{"compound": "CoCs2F6Pd", "space_group": "#166", "method": "r2SCAN+U", "ΔHf [eV/atom]": -2.38}
{"compound": "H6NaReSr2", "space_group": "#225", "method": "DFT (r2SCAN)", "net spin moment [μ_B/atom]": 0.00}
{"compound": "B2Ni3O6", "space_group": "#58", "method": "r2SCAN+U", "shear modulus [GPa]": 82.7, "Young's modulus [GPa]": 213}
{"compound": "O4PSb", "space_group": "#11", "method": "DFT-PBE", "volume [Å³/atom]": 14.9}
{"compound": "AgF6GaTl2", "space_group": "#148", "method": "DFT (r2SCAN)", "net spin moment [μ_B/atom]": 0.00}
{"compound": "CoPd", "space_group": "#187", "experiment": "CoPd (Fm-3m): saturation moment per atom = 1.16 μB (extrapolated to 0 K and infinite field, magnetic induction)", "method": "DFT (r2SCAN)", "net spin moment [μ_B/atom]": 1.14}
{"compound": "Mn2GeO5", "space_group": "Pmmn", "method": "r2SCAN+U+rVV10", "largest local moment [Bohr magnetons]": 3.24, "saturation magnetisation μ_0M_s [T]": 0.00, "energy gain of the FM state over the most stable alternative spin configuration [meV per magnetic atom]": -17}
{"compound": "Ba2Mo5NO8", "space_group": "#123", "method": "DFT (r2SCAN)", "ΔHf [eV/atom]": -2.11}
{"compound": "Li8O6Pt", "space_group": "#148", "method": "hybrid DFT (HSE06)", "calculated min. direct gap [eV]": 4.02}
{"compound": "CuOs3Ta4", "space_group": "#229", "method": "DFT-PBE", "volume [Å³/atom]": 16.0}
{"compound": "HgPbSr2", "space_group": "#225", "method": "DFT (r2SCAN)", "theoretical density [g/cm^3]": 7.28, "energy relative to competing phases [meV per atom]": -64, "cohesive energy of the solid [eV/atom]": 2.44}
{"compound": "HKO6Ru2", "space_group": "#9", "method": "DFT (r2SCAN)", "theoretical density [g/cm^3]": 4.21, "cohesive energy of the solid [eV/atom]": 4.51}
{"compound": "RuSn2", "space_group": "#140", "method": "DFT (r2SCAN)", "net spin moment [μ_B/atom]": 0.00}
{"compound": "Ag4F5Li3", "space_group": "#164", "method": "DFT (r2SCAN)", "ΔHf [eV/atom]": -2.00}
{"compound": "Sb2Se2Te", "space_group": "#6", "method": "r2SCAN+rVV10", "net spin moment [μ_B/atom]": 0.00}
{"compound": "Fe3Sb", "space_group": "#139", "method": "DFT (r2SCAN)", "net spin moment [μ_B/atom]": 1.98}